Sn4SSe2Te (Cmmm, No. 65)
functional: PET-OMat-S (machine-learned potential)
atomic volume: 28.2 Å³/atom

Ba3Ti2O7 (Fmm2), at 2.5 GPa
functional: PBEsol
atomic volume: 13.7 Å³/atom

Ga2InAsSb2 (Imm2), +1.5% uniaxial strain along [001]
functional: N12
atomic volume: 28.6 Å³/atom

AlCoPtTi (F-43m, No. 216)
functional: LDA
remark: not the ground state; doubtful
atomic volume: 13.3 Å³/atom